CuNiSn4 (space group P4/mmm) by HISS => density of electronic states g(E) within roughly 0.2 eV on either side of the Fermi level 0.320 states/eV per atom
RhPt2Zn3 (space group P4/mmm) by DFT-LDA => density of electronic states g(E) within roughly 0.2 eV on either side of the Fermi level 0.225 states/eV per atom
Ba2Al (space group I4/mmm) by r2SCAN meta-GGA => density of electronic states g(E) within roughly 0.2 eV on either side of the Fermi level 0.736 states/eV per atom, mean Fermi velocity ⟨vF⟩ 4.795 10⁵ m/s
NiIn4 (space group Pm-3m) by HSEsol => density of electronic states g(E) within roughly 0.2 eV on either side of the Fermi level 0.424 states/eV per atom
Mo2O3 (space group R-3c), +1% [11-20] uniaxial strain by HSE12s => density of electronic states g(E) within roughly 0.2 eV on either side of the Fermi level 0.113 states/eV per atom
BaMnAs (space group P4/nmm) by BEEF-vdW => density of electronic states g(E) within roughly 0.2 eV on either side of the Fermi level 0.665 states/eV per atom, degree of spin polarisation around EF -47.50 %, largest single-site spin moment (m_max) 2.187 Bohr magnetons
Sr2N2Cl (space group C2/c) by DFT (PBEsol) => density of electronic states g(E) within roughly 0.2 eV on either side of the Fermi level 0.443 states/eV per atom, modulus of rigidity (Hill average) 24.91 GPa, Hill-averaged Young's modulus 63.95 GPa, Poisson's ratio (Voigt–Reuss–Hill average) 0.284, polycrystalline longitudinal sound velocity 4.472 km s⁻¹, transverse wave speed cT in a polycrystalline solid 2.457 km s⁻¹
Rh3Si (space group P4/mmm) by DFT-LDA => density of electronic states g(E) within roughly 0.2 eV on either side of the Fermi level 1.507 states/eV per atom, mean Fermi velocity ⟨vF⟩ 2.512 10⁵ m/s, largest single-site spin moment (m_max) 0.000 Bohr magnetons
Mn (space group R-3m), +1% biaxial strain in the (0001) plane by DFT-LDA => density of electronic states g(E) within roughly 0.2 eV on either side of the Fermi level 1.401 states/eV per atom, mean Fermi velocity ⟨vF⟩ 2.988 10⁵ m/s, E_strain 3.935 meV atom⁻¹, ⟨σ∥⟩ (tension positive) 6.178 GPa
LaRu2GeP (space group I4mm), -1% biaxial strain in the (001) plane by DFT (PBEsol) => density of electronic states g(E) within roughly 0.2 eV on either side of the Fermi level 0.469 states/eV per atom, E_strain 3.436 meV atom⁻¹, ⟨σ∥⟩ (tension positive) -3.064 GPa
TiNiGe (space group P4/nmm) by rSCAN => density of electronic states g(E) within roughly 0.2 eV on either side of the Fermi level 0.460 states/eV per atom
FeNi5 (space group P-6m2) by OFR2 => density of electronic states g(E) within roughly 0.2 eV on either side of the Fermi level 1.300 states/eV per atom, degree of spin polarisation around EF -74.81 %, largest single-site spin moment (m_max) 2.553 Bohr magnetons
BaSrZnGe (space group Amm2) by DFT-LDA => density of electronic states g(E) within roughly 0.2 eV on either side of the Fermi level 0.656 states/eV per atom, mean Fermi velocity ⟨vF⟩ 2.306 10⁵ m/s
RuAl3 (space group Pm-3n) by optB88-vdW => density of electronic states g(E) within roughly 0.2 eV on either side of the Fermi level 0.370 states/eV per atom
Ti2MoAl2 (space group Amm2) by AM05 => density of electronic states g(E) within roughly 0.2 eV on either side of the Fermi level 0.769 states/eV per atom
Ca2GaSn (space group P4/mmm) by DFT (PBEsol) => density of electronic states g(E) within roughly 0.2 eV on either side of the Fermi level 0.407 states/eV per atom, mean Fermi velocity ⟨vF⟩ 7.830 10⁵ m/s, modulus of rigidity (Hill average) 18.70 GPa, Hill-averaged Young's modulus 48.64 GPa, second-order elastic constant C11 77.47 GPa, second-order elastic constant C12 5.82 GPa